Computed values

Calculations on MoRu5Ga4 [P4/mmm] with r²SCAN yield a colour CIELAB (L*) of 76, a colour CIELAB (a*) of 0.00, a colour CIELAB (b*) of 2 and a colour CIELAB (C*) of 2.

Calculations on Fr2SnPoS2 [C2/m] with r2SCAN+rVV10 yield an energy above hull of 11 meV/atom, a density of 5.66 g/cm³ and a formation energy with spin-orbit coupling of -0.952 eV/atom.

With r²SCAN, we obtain for NiSi [Pmmn, no. 59] a colour CIELAB (L*) of 77, a colour CIELAB (a*) of 0.00, a colour CIELAB (b*) of 4 and a colour CIELAB (C*) of 4.

Calculations on MgPtCu₄ [F4̄3m, no. 216] with r²SCAN yield a formation energy of -0.2 eV per atom.

With r²SCAN, we obtain for Ir5In3 [Cmmm] a mean Bader charge (Ir) of -0.56 e and a mean Bader charge (In) of 0.93 e.

Calculations on Li₂AmSiO₄ [I4̄2m, no. 121] with r2SCAN shifted to the HSE06 gap yield a theoretical onset above band gap of 0.67 eV, an onset of direct absorption at 10 per μm of 2.98 eV, a direct absorption at 589 nm of 0.00 per μm and an efficiency of an ideal solar cell 0.5 μm thick by direct absorption of 7.5 %.

Calculations on Ca₁₂Au₆Al [Im3̄, no. 204] with r²SCAN yield a mean Bader basin volume (Ca) of 18.2 Å³, a mean Bader basin volume (Au) of 44.0 Å³ and a mean Bader basin volume (Al) of 80.3 Å³.

Calculations on CaTiMo(PO₄)₃ [R3c, no. 161] with r2SCAN+U shifted to the HSE06 gap yield a refractive index at 589 nm (across c) of 1.79 and a refractive index at 589 nm (along c) of 1.26.